Computed values

CsNbI3 in P6_3/mmc was studied in HSE, where its highest magnetic moment on any atom equals 1.95 μ_B, its magnetisation μ0M equals 0.00 T and its energy advantage of parallel spin alignment over the best alternative arrangement equals -225 meV per magnetic atom. Rh2Te in Fm-3m was studied in GGA-PBE, where its atomic volume equals 18.5 Å^3/atom. Within PBEsol+DMFT at 600 K, paramagnetic, YFeO2 in R-3m (double counting: following, kelvin: 600) is found to have an Eg (DMFT, paramagnetic) of 1.4 eV, a largest long-time local moment (z component, paramagnetic DMFT) of 3.1 μ_B and a largest unscreened (instantaneous) local moment along one axis within DMFT of 3.14 μ_B. CdFeMo2O8 in I-4 was studied in r²SCAN, where its volumetric mass density equals 5.79 g/cm^3, its energy relative to the most stable decomposition products equals 69 meV per atom and its atomization energy per atom equals 5.18 eV atom⁻¹.